Simulation summary

PdBi₂ [Fm3̄m, No. 225] / GGA-PBEsol / electrical resistivity due to phonon scattering at 300 K along the least resistive direction, with spin-orbit interaction: 22.65 μΩ cm / maximum-to-minimum directional resistivity ratio including the spin-orbit interaction: 1 / electrical resistivity due to phonon scattering at 77 K in the Ziman approximation, with spin-orbit interaction: 4.92 μΩ cm / temperature coefficient of the phonon-limited resistivity at 300 K with spin-orbit coupling: 0.342 % per K / Drude momentum relaxation time at T = 300 K including spin–orbit interaction: 10.9 fs / plasma frequency (PBEsol+SOC): 4.46 eV